Computed values

monoclinic YIn₃S₆ (P2₁/m, monoclinic) by hybrid DFT (HSE06) => calculated least direct gap 2.18 eV, calculated band gap with spin-orbit coupling 1.98 eV
LiY4AgO8 (Cmmm) by DFT (r2SCAN) => volume 12.5 Å³/atom